Computed values

With r²SCAN+rVV10, we obtain for the (1 1 0) surface plane of La2AsSe in P4/mmm a surface energy of 0.8 J/m2.